Calculated properties

- Zr6IrCu5 in Cmmm, (010) surface, 20.4 Å film: HISS average DOS within approximately ±0.2 eV of the Fermi level 0.811 states/eV per atom
- Ge8SSe2Te5 in Pm, neutral Se-on-Te antisite (site 5 of 5), 32-atom cell, from the pure elements: WC (remark: doubtful: it includes the strain energy of another functional's geometry) ΔEf -0.18 eV
- NbWCrN3 in Cm, Al_Cr, sublattice concentration 1/4: DFT (PBEsol) substitution energy E_sub -0.75 eV
- Mo2Ru4CuAl in R-3m, neutral Mo-on-Ru antisite (8-fold site), 32-atom cell, from the pure elements: PET-OMat-S (machine-learned potential) ΔEf 0.72 eV
- CdZn2S2Te in P3m1, V_Cd (q = 0), 24 atoms per supercell: vdW-DF3-opt2 calculated widest DOS gap near the Fermi level EF 0.644 eV, calculated energy of the lowest unoccupied state relative to the highest occupied state 0.000 eV
- Ca2Pt4GaSn3 in P-4m2, neutral Ca vacancy, 30-atom cell: r2SCAN meta-GGA average DOS within approximately ±0.4 eV of the Fermi level 0.489 states/eV per atom
- IrCoPbO6 in P312, neutral O interstitial, 27-atom cell, from the pure elements: DFT-LDA (remark: doubtful: it includes the strain energy of another functional's geometry) ΔEf 0.74 eV
- MnAgAl2 in P4/mmm: HSE06 hybrid DFT (remark: doubtful: it includes the strain energy of another functional's geometry) E_f -0.09 eV per atom
- MgRuCoSi in F-43m, neutral Ru-on-Co antisite, 32-atom cell: r2SCAN meta-GGA mean radial shift ⟨Δr⟩ of the defect's first neighbours (negative if inward) 0.014 Å, maximum atomic displacement in the host lattice 0.030 Å
- ordered BaGa0.5Al0.5 in R3m, Ga_Al (q = 0), 28 atoms per supercell: r2SCAN meta-GGA mean radial shift ⟨Δr⟩ of the defect's first neighbours (negative if inward) -0.002 Å, maximum atomic displacement in the host lattice 0.035 Å
- CsMg4As3 in P4/mmm, S substituting for As (8-fold site), 1 in 12: SevenNet-l3i5 (machine-learned potential) substitution energy E_sub -1.04 eV
- TaWMo3N5 in P3m1, Mn_W, sublattice concentration 1/4: SCAN+rVV10 (remark: doubtful: it includes the strain energy of another functional's geometry) substitution energy E_sub -1.40 eV